{"compound": "(100) WRuO4 surface", "space_group": "Cmmm, No. 65", "system": "thickness t = 3.4 Å", "method": "PW91", "electronic DOS in a window of about ±0.2 eV centered on the Fermi energy [states/eV per atom]": 1.028}
{"compound": "delta-tungsten mononitride", "space_group": "P-6m2, No. 187", "method": "DFT (PBE)", "electronic DOS in a window of about ±0.2 eV centered on the Fermi energy [states/eV per atom]": 0.498, "⟨v_F⟩ [10⁵ m/s]": 7.207}